θ-aluminum oxide (C2/m), v<sub>O</sub>–v<sub>O</sub> center, charge +1, spin 1/2, on the O site with 3 Al at a mean 1.83 Å and the O site with 3 Al at a mean 1.79 Å, about C1 symmetry, nucleus: Al with 5 O at 1.84 to 1.96 Å, 3.48 Å from the atom with the most spin | r²SCAN on HSE06 geometries (remark: this charge is never the stable one; the isotropic part lacks core polarization) | a<sub>iso</sub>(²⁷Al): 71.1 MHz | ²⁷Al anisotropic hyperfine constant b (A∥ = a + 2b): 7.29 MHz
wurtzite aluminum nitride, C<sub>N</sub>–O<sub>N</sub> center, charge +1, spin 1/2, about C1 symmetry, nucleus: Al with 2 N at 1.86 to 1.87 Å, 1 C at 1.91 Å and 1 O at 1.96 Å, 1.91 Å from the atom with the most spin | hybrid DFT (HSE06) (remark: the isotropic part lacks core polarization) | a<sub>iso</sub>(²⁷Al): -33.0 MHz | ²⁷Al anisotropic hyperfine constant b (A∥ = a + 2b): 0.71 MHz